DFT results

r²SCAN with HSE06 band edges predicts that Li on Ca's site in Ca3Al2As4 in C2/c (site 8f at 0.12 0.37 0.98, in the growth that favours it most) has a defect formation energy of the 0 charge state for E$_{F}$ at the valence band edge of 0.68 eV and a defect formation energy of the -1 charge state for E$_{F}$ at the valence band edge of 0.69 eV.

r²SCAN+rVV10 with HSE06 band edges predicts that Br on Se's site in zinc-blende MgSe in F-43m (in the growth that favours it most) has a defect formation energy of the +1 charge state for E$_{F}$ at the valence band edge of -2.11 eV and a defect formation energy of the 0 charge state for E$_{F}$ at the valence band edge of 1.49 eV.